When NaCoFeF₆ (space group No. 149) is calculated with r2SCAN+U, the V/N is 12.5 Å^3/atom.
When K₂RuO₄ (space group No. 164) is calculated with r2SCAN, the total magnetic moment per atom is 0.00 μB per atom.
When Rb₂PdP₂ (space group No. 63) is calculated with r2SCAN, the total magnetic moment per atom is 0.00 μB per atom.
We ran PBEsol, harmonic on KAuTe₂ (space group No. 127) (element: K) and found that its lowest zone-centre optic phonon wavenumber calculated with PBEsol (negative when imaginary) is 17 cm⁻¹, its ω_max(Γ) (PBEsol, no NAC) is 183 cm⁻¹, its lowest cell-doubling zone-boundary phonon frequency from PBEsol (imaginary frequencies given as negative) is 17 cm⁻¹, its most negative imaginary-mode wavenumber calculated with the PBEsol functional (0 if none) is 0 cm⁻¹, its ω_max (PBEsol phonons) is 189 cm⁻¹ and its centroid of the PBEsol phonon density of states is 96 cm⁻¹.
We ran PBE on ZrB (space group No. 55) and found that its formation energy is -0.72 eV per atom.
When NaAlS₂ (space group No. 5) is calculated with r2SCANh, the V/N is 20.3 Å^3/atom.
When LiPaO₃ (space group No. 62) is calculated with r2SCAN, the V/N is 10.9 Å^3/atom.
When NO (space group No. 11) is calculated with HSE06, the calculated minimum direct energy gap is 1.43 eV.
We ran r2SCAN+U on Li₂Ag₂Bi₂NiO₈ (space group No. 10) and found that its V/N is 15.1 Å^3/atom.
When CoNi₇ (space group No. 123) is calculated with r2SCAN, the total magnetic moment per atom is 0.87 μB per atom.
We ran r2SCAN on ordoñezite (ZnSb₂O₆) and found that its total magnetic moment per atom is 0.00 μB per atom.
When NaMgAs (space group No. 62) is calculated with PBEsol, on the structure from HSEsol, of the electrons alone, at long wavelengths, the n_PBEsol is 3.009 and the Δn (PBEsol) is 0.070.